Simulation summary

We ran GGA-PBEsol on SrWO3 in Pm-3m (same cell size and shape as BaWO3) and found that its lowest optical phonon frequency at Γ (imaginary shown as negative) is 79.05 cm^-1.